| Formula | Case | Method | Remark | Formation energy for a defect charge of +2 [eV] | Formation energy for a defect charge of +1 [eV] |
|---|---|---|---|---|---|
| O vacancy near the interface of ZrO₂/SiO₂ on Si(001) | 2.2 Å into the amorphous SiO2 from interface 1, the upper (001) face of Si against SiO2, at a site bonded to 2 Si, Fermi level at the VBM of Si, against O2 molecules | HISS | one site in one model; not converged with the cell's size; not checked against measurements | 7.42 | 6.80 |